| Crystal | Space group | System | Theory | Workfunction [eV] |
|---|---|---|---|---|
| Ba2LiN | P4_2/nmc | (110) surface plane, outermost layer Ba, subsurface N | r2SCAN+rVV10 | 2.16 |
| Au2Zr | I4/mmm | (101) surface plane, outermost layer a half layer of Au, subsurface Au | r2SCAN | 4.66 |